DFT results

Within the study of a defect in HSE06 (with r2SCAN's lattice and size correction), Cl replacing O (ClO) in Nb2Ba2O7 (C2/m, monoclinic) is found to have a donor ionisation energy E_C − E_D calculated with HSE06 of 2.00 eV, a defect acceptor ionization energy E_A − E_V calculated with HSE06 of 4.94 eV and a depth of the deepest CTL from the closest band edge (HSE06 hybrid functional) of 2.00 eV.

A native Sn interstitial (Sn_i) in SnZnAg2Te3S (Cm, monoclinic) was studied in the study of a defect in HSE06 (with r2SCAN+rVV10's lattice and size correction), where its donor ionisation energy E_C − E_D calculated with HSE06 equals 0.37 eV and its depth of the deepest CTL from the closest band edge (HSE06 hybrid functional) equals 0.19 eV.

Within the study of a defect in HSE06 (with r2SCAN's lattice and size correction), substitutional Mn on the Y site in Y2Ba2O5 (C2/m) is found to have a donor ionisation energy E_C − E_D calculated with HSE06 of 3.13 eV and a defect acceptor ionization energy E_A − E_V calculated with HSE06 of 2.02 eV.

Ni replacing Zn (NiZn) in ZnMgO2 (P3m1, trigonal) was studied in the study of a defect in HSE06 (with r2SCAN's lattice and size correction), where its donor ionisation energy E_C − E_D calculated with HSE06 equals 2.36 eV and its depth of the deepest CTL from the closest band edge (HSE06 hybrid functional) equals 1.18 eV.

V on Zn's site in CdZn2S3 (Cc) was studied in the study of a defect in HSE06 (with r2SCAN's lattice and size correction), where its donor ionisation energy E_C − E_D calculated with HSE06 equals 1.11 eV and its depth of the deepest CTL from the closest band edge (HSE06 hybrid functional) equals 1.11 eV.

Cr replacing Mg (CrMg) in pseudobrookite Ti2MgO5 was studied in the study of a defect in HSE06 (with r2SCAN's lattice and size correction), where its donor ionisation energy E_C − E_D calculated with HSE06 equals 0.42 eV and its depth of the deepest CTL from the closest band edge (HSE06 hybrid functional) equals 1.98 eV.

Within the study of a defect in HSE06 (with r2SCAN's lattice and size correction), Ta replacing Zr (TaZr) in Zr7O11N2 (P1, triclinic) is found to have a donor ionisation energy E_C − E_D calculated with HSE06 of 0.78 eV, a defect acceptor ionization energy E_A − E_V calculated with HSE06 of 3.80 eV and a depth of the deepest CTL from the closest band edge (HSE06 hybrid functional) of 0.78 eV.

Se replacing As (SeAs) in SnIn2CdAs4 (I-42m, tetragonal) was studied in a hydrogen-like model (on r2SCAN's band mass) (remark: a hydrogen-like estimate), where its donor ionisation energy E_C − E_D calculated with HSE06 equals 0.00 eV and its depth of the deepest CTL from the closest band edge (HSE06 hybrid functional) equals 0.00 eV.

In replacing Cd (InCd) in Cd8Te7Se (F-43m, cubic) was studied in a hydrogen-like model (on r2SCAN+rVV10's band mass) (remark: a hydrogen-like estimate), where its donor ionisation energy E_C − E_D calculated with HSE06 equals 0.01 eV and its depth of the deepest CTL from the closest band edge (HSE06 hybrid functional) equals 0.01 eV.

Within the study of a defect in HSE06 (with r2SCAN's lattice and size correction), Fe replacing Si (FeSi) in ZnBeSi2P4 (I-4, tetragonal) is found to have a donor ionisation energy E_C − E_D calculated with HSE06 of 1.69 eV, a defect acceptor ionization energy E_A − E_V calculated with HSE06 of 0.59 eV and a depth of the deepest CTL from the closest band edge (HSE06 hybrid functional) of 0.59 eV.

Zr on Y's site in YSc5N6 (C2/m) was studied in a hydrogen-like model (on r2SCAN's band mass) (remark: a hydrogen-like estimate), where its donor ionisation energy E_C − E_D calculated with HSE06 equals 0.00 eV and its depth of the deepest CTL from the closest band edge (HSE06 hybrid functional) equals 0.00 eV.

Within the study of a defect in HSE06 (with r2SCAN's lattice and size correction), Sn replacing Mg (SnMg) in α-Mg2GeO4 is found to have a donor ionisation energy E_C − E_D calculated with HSE06 of 1.57 eV and a depth of the deepest CTL from the closest band edge (HSE06 hybrid functional) of 1.57 eV.

Bi on Zr's site in monoclinic ZrO2 (P21/c) was studied in the study of a defect in HSE06 (with r2SCAN's lattice and size correction), where its donor ionisation energy E_C − E_D calculated with HSE06 equals 3.36 eV, its defect acceptor ionization energy E_A − E_V calculated with HSE06 equals 1.90 eV and its depth of the deepest CTL from the closest band edge (HSE06 hybrid functional) equals 1.90 eV.

Ru on V's site in zircon-type ScVO4 (I41/amd) was studied in the study of a defect in HSE06 (in r2SCAN's lattice), where its donor ionisation energy E_C − E_D calculated with HSE06 equals 1.86 eV, its defect acceptor ionization energy E_A − E_V calculated with HSE06 equals 3.16 eV and its depth of the deepest CTL from the closest band edge (HSE06 hybrid functional) equals 1.86 eV.

Interstitial As in Pb2Ti3O8 (C2/m) was studied in the study of a defect in HSE06 (with r2SCAN+rVV10's lattice and size correction), where its donor ionisation energy E_C − E_D calculated with HSE06 equals 1.12 eV, its defect acceptor ionization energy E_A − E_V calculated with HSE06 equals 1.76 eV and its depth of the deepest CTL from the closest band edge (HSE06 hybrid functional) equals 1.12 eV.

Fe replacing Ga (FeGa) in beta-Ga2O3 was studied in the study of a defect in HSE06 (with r2SCAN's lattice and size correction), where its donor ionisation energy E_C − E_D calculated with HSE06 equals 3.72 eV, its defect acceptor ionization energy E_A − E_V calculated with HSE06 equals 3.66 eV and its depth of the deepest CTL from the closest band edge (HSE06 hybrid functional) equals 0.55 eV.

A Cl interstitial defect (Cl_i) in Ti2ZrO6 (P1, triclinic) was studied in the study of a defect in HSE06 (with r2SCAN's lattice and size correction), where its donor ionisation energy E_C − E_D calculated with HSE06 equals 2.06 eV, its defect acceptor ionization energy E_A − E_V calculated with HSE06 equals 2.31 eV and its depth of the deepest CTL from the closest band edge (HSE06 hybrid functional) equals 2.06 eV.

Sn replacing Bi (SnBi) in BiSbS3 (Pnma, orthorhombic) was studied in the study of a defect in HSE06 (with r2SCAN+rVV10's lattice and size correction), where its donor ionisation energy E_C − E_D calculated with HSE06 equals 0.92 eV, its defect acceptor ionization energy E_A − E_V calculated with HSE06 equals 0.84 eV and its depth of the deepest CTL from the closest band edge (HSE06 hybrid functional) equals 0.84 eV.

Ir replacing Hf (IrHf) in HfCa2O4 (Pbam, orthorhombic) was studied in the study of a defect in HSE06 (with r2SCAN's lattice and size correction), where its donor ionisation energy E_C − E_D calculated with HSE06 equals 3.45 eV, its defect acceptor ionization energy E_A − E_V calculated with HSE06 equals 2.86 eV and its depth of the deepest CTL from the closest band edge (HSE06 hybrid functional) equals 2.62 eV.

Within the study of a defect in HSE06 (with r2SCAN's lattice and size correction), N replacing Al (NAl) in luzonite-type AlGa3As4 is found to have a donor ionisation energy E_C − E_D calculated with HSE06 of 1.22 eV, a defect acceptor ionization energy E_A − E_V calculated with HSE06 of 1.14 eV and a depth of the deepest CTL from the closest band edge (HSE06 hybrid functional) of 0.52 eV.

Within the study of a defect in HSE06 (with r2SCAN+rVV10's lattice and size correction), Sc replacing Mg (ScMg) in Mg3TeSe2 (Cc, monoclinic) is found to have a donor ionisation energy E_C − E_D calculated with HSE06 of 0.64 eV and a depth of the deepest CTL from the closest band edge (HSE06 hybrid functional) of 0.64 eV.

Bi on Zn's site in ZnIn2SnP4 (I-42m) was studied in a hydrogen-like model (on r2SCAN's band mass) (remark: a hydrogen-like estimate), where its donor ionisation energy E_C − E_D calculated with HSE06 equals 0.01 eV.

Within the study of a defect in HSE06 (with r2SCAN's lattice and size correction), substitutional Se (SeGe) in 4H-Ge (P63/mmc, hexagonal) is found to have a donor ionisation energy E_C − E_D calculated with HSE06 of 0.18 eV and a depth of the deepest CTL from the closest band edge (HSE06 hybrid functional) of 0.18 eV.

P on Hf's site in monoclinic HfO2 (P21/c) was studied in the study of a defect in HSE06 (with r2SCAN's lattice and size correction), where its donor ionisation energy E_C − E_D calculated with HSE06 equals 2.97 eV, its defect acceptor ionization energy E_A − E_V calculated with HSE06 equals 2.75 eV and its depth of the deepest CTL from the closest band edge (HSE06 hybrid functional) equals 2.75 eV.

Within a hydrogen-like model (on r2SCAN+rVV10's band mass), Si replacing Ga (SiGa) in AlGa7Sb8 (F-43m, cubic) (remark: a hydrogen-like estimate) is found to have a donor ionisation energy E_C − E_D calculated with HSE06 of 0.01 eV and a depth of the deepest CTL from the closest band edge (HSE06 hybrid functional) of 0.01 eV.

A Na interstitial defect (Na_i) in Al3Sm5BaSi9ON20 (P1, triclinic) was studied in the study of a defect in HSE06 (with r2SCAN's lattice and size correction) (remark: 4f levels left out), where its donor ionisation energy E_C − E_D calculated with HSE06 equals 0.72 eV, its defect acceptor ionization energy E_A − E_V calculated with HSE06 equals 3.32 eV and its depth of the deepest CTL from the closest band edge (HSE06 hybrid functional) equals 0.72 eV.

Within a hydrogen-like model (on r2SCAN+rVV10's band mass), Zr replacing Sb (ZrSb) in Sb4Te3Se3 (Cm, monoclinic) (remark: a hydrogen-like estimate) is found to have a donor ionisation energy E_C − E_D calculated with HSE06 of 0.00 eV and a depth of the deepest CTL from the closest band edge (HSE06 hybrid functional) of 0.00 eV.

Within the study of a defect in HSE06 (with r2SCAN+rVV10's lattice and size correction), a native Sb interstitial (Sb_i) in ScSbS3 (P21/m, monoclinic) is found to have a donor ionisation energy E_C − E_D calculated with HSE06 of 0.56 eV, a defect acceptor ionization energy E_A − E_V calculated with HSE06 of 0.73 eV and a depth of the deepest CTL from the closest band edge (HSE06 hybrid functional) of 0.56 eV.

Within the study of a defect in HSE06 (with r2SCAN's lattice and size correction), a vanadium-on-La antisite in tetragonal VLaO4 (I41/amd, tetragonal) is found to have a donor ionisation energy E_C − E_D calculated with HSE06 of 2.63 eV, a defect acceptor ionization energy E_A − E_V calculated with HSE06 of 3.49 eV and a depth of the deepest CTL from the closest band edge (HSE06 hybrid functional) of 2.03 eV.

Within a hydrogen-like model (on r2SCAN+rVV10's band mass), Ge replacing In (GeIn) in In2SbAs (P-4m2, tetragonal) (remark: a hydrogen-like estimate) is found to have a donor ionisation energy E_C − E_D calculated with HSE06 of 0.00 eV and a depth of the deepest CTL from the closest band edge (HSE06 hybrid functional) of 0.00 eV.

Within the study of a defect in HSE06 (with r2SCAN's lattice and size correction), S replacing P (SP) in Ca4O9P2 (P21, monoclinic) is found to have a donor ionisation energy E_C − E_D calculated with HSE06 of 2.27 eV, a defect acceptor ionization energy E_A − E_V calculated with HSE06 of 3.96 eV and a depth of the deepest CTL from the closest band edge (HSE06 hybrid functional) of 2.27 eV.

Within the study of a defect in HSE06 (with r2SCAN's lattice and size correction), Co replacing Ti (CoTi) in Ti2ON2 (P1, triclinic) is found to have a donor ionisation energy E_C − E_D calculated with HSE06 of 0.92 eV, a defect acceptor ionization energy E_A − E_V calculated with HSE06 of 1.23 eV and a depth of the deepest CTL from the closest band edge (HSE06 hybrid functional) of 0.92 eV.